Simulation summary

amorphous-phase Zn2SiO4, reaction Si-O + HCl → Si-Cl + H-O of one molecule with one Si-O bond, lowest found in a search over such bonds by r²SCAN on r²SCAN+rVV10 geometries (remark: the same calculation in r2SCAN+rVV10 missed its lab check on reaction energies; a learned potential made the glass; the search is unsure in glasses with a metal) -> ΔEr with respect to the isolated gas molecule and the empty glass host (exothermic if < 0) -0.09 eV
reaction Si2H6* → 2 SiH3* on Si-terminated tetragonal MoSi2(112) precovered with 8.1 Cl per nm², 1.24 nm² cell by RPBE//rev-vdW-DF2 (remark: not checked against measurements; the surface itself rearranges; the layer rearranges into a higher form than its reference, and a lower one may exist; the layer has a lower arrangement that the search missed; may include a further rebuilding of the surface) -> reaction energy relative to isolated adsorbed species, without coadsorbate interactions 1.50 eV
single-silanol-terminated (101) surface of α-cristobalite SiO2 with a hydroxyl density of 4.9 nm⁻², etch step (*O)SiF3 + HF(g) + NH3(g) → *OH + NH3(g) + SiF4(g) (HF breaking the last Si-O back bond, with NH3 as the proton's relay), 1.63 nm² cell by RPBE//r²SCAN+rVV10 (remark: not checked against measurements) -> E(separated products) − E(separated reactants) -0.26 eV, energy of the separated products relative to the separated reactants for the best site found -0.26 eV, reaction energy ΔEr (free reactants to adsorbed products, desorption excluded) -0.52 eV, energy to remove the two co-adsorbed product molecules to the gas phase 0.25 eV
reaction HfCp2NCl* → HfCp2Cl* + N* on Hf/N-terminated HfN(100) by r²SCAN+rVV10//rev-vdW-DF2 (remark: this method puts whole depositions too far uphill) -> reaction energy relative to isolated adsorbed species, without coadsorbate interactions 1.55 eV